Calculated properties

Ca$_3$P$_2$S$_8$ (space group P$\bar{3}$m1, trigonal) by r²SCAN -> first-neighbor distance r(P–S) 1.99 Å, first-neighbor distance r(Ca–S) 2.72 Å
C$_{24}$H$_{18}$N$_6$O$_2$ (space group P$\bar{1}$, triclinic) by r²SCAN+rVV10 -> first-neighbor distance r(H–N) 1.02 Å, first-neighbor distance r(C–H) 1.08 Å, first-neighbor distance r(C–O) 1.23 Å, minimum N–N interatomic distance 1.26 Å, first-neighbor distance r(C–N) 1.33 Å, minimum C–C interatomic distance 1.38 Å
Fe$_2$NiPdN (space group P4/mmm, tetragonal) by r²SCAN -> first-neighbor distance r(Ni–N) 1.88 Å, first-neighbor distance r(Fe–N) 1.93 Å, first-neighbor distance r(Fe–Pd) 2.70 Å
C$_{14}$H$_{15}$NO$_4$ (space group C2/c, monoclinic) by r²SCAN+rVV10 -> first-neighbor distance r(H–N) 1.03 Å, first-neighbor distance r(C–H) 1.08 Å, first-neighbor distance r(H–O) 1.21 Å, first-neighbor distance r(C–O) 1.24 Å, minimum C–C interatomic distance 1.39 Å
Ba$_4$Pd$_2$Pt (space group I$\bar{4}$2d, tetragonal) by r²SCAN -> first-neighbor distance r(Ba–Pt) 3.15 Å, first-neighbor distance r(Ba–Pd) 3.16 Å
La$_2$ZnFeO$_6$ (space group R$\bar{3}$, rhombohedral) by r²SCAN+U -> first-neighbor distance r(Fe–O) 1.94 Å, first-neighbor distance r(Zn–O) 2.04 Å, first-neighbor distance r(La–O) 2.43 Å
Li$_6$Hf$_2$O$_7$ (space group C2/c, monoclinic) by r²SCAN -> first-neighbor distance r(Li–O) 1.93 Å, first-neighbor distance r(Hf–O) 2.03 Å
Na$_3$PaGe$_2$Te$_6$ (space group C2/m, monoclinic) by r²SCAN+rVV10 -> first-neighbor distance r(Ge–Te) 3.00 Å, first-neighbor distance r(Pa–Te) 3.00 Å, first-neighbor distance r(Na–Te) 3.20 Å
NaTl$_3$Cr$_2$O$_8$ (space group P$\bar{3}$m1, trigonal) by r²SCAN -> first-neighbor distance r(Cr–O) 1.63 Å, first-neighbor distance r(Na–O) 2.44 Å, first-neighbor distance r(Tl–O) 2.56 Å
Ru$_2$ZrSi (space group Fm$\bar{3}$m, cubic) by r²SCAN -> first-neighbor distance r(Ru–Si) 2.67 Å, first-neighbor distance r(Ru–Zr) 2.67 Å
Cu10Ge3 (space group P63) by r²SCAN -> minimum Cu–Cu interatomic distance 2.44 Å, first-neighbor distance r(Cu–Ge) 2.46 Å
MgPtAl (space group P$\bar{6}$2m, hexagonal) by r²SCAN -> first-neighbor distance r(Pt–Al) 2.51 Å, first-neighbor distance r(Mg–Pt) 2.73 Å
CaBe2Ge2-type CeIr$_2$Si$_2$ by r²SCAN -> first-neighbor distance r(Ir–Si) 2.40 Å, first-neighbor distance r(Ce–Ir) 3.15 Å
CsNpV$_2$O$_8$ (space group C2/m, monoclinic) by r²SCAN -> first-neighbor distance r(V–O) 1.61 Å, first-neighbor distance r(Np–O) 2.09 Å, first-neighbor distance r(Cs–O) 3.30 Å
CuOsCl$_6$ (space group C2/m, monoclinic) by r²SCAN+U+rVV10 -> first-neighbor distance r(Os–Cl) 2.27 Å, first-neighbor distance r(Cu–Cl) 2.28 Å
LaIr$_2$Al$_2$ (space group I4/mmm, tetragonal) by r²SCAN -> first-neighbor distance r(Ir–Al) 2.45 Å, first-neighbor distance r(La–Ir) 3.34 Å